Calculated properties

Compound & Theory & Mean surface energy [J/m²] & Spread of the work function [meV] & Mean surface stress [N/m] \\
\hline
TaMo (B₂) with Mo richness of 0.4 & VASP (PBEsol) & 3.05 & 396 & 3.08 \\